Calculated properties

gaseous PF2Br⁻, doublet, anion of: bromodifluorophosphine by ωB97X-D3(BJ) -> shortest center-to-ligand P-F distance 1.606 Å, longest center-to-ligand P–F distance 1.670 Å, phosphorus–bromine distance 2.849 Å, smallest Br–P–F valence angle 86 deg, maximum Br–P–F valence angle 178 deg, θ(F–P–F) 92 deg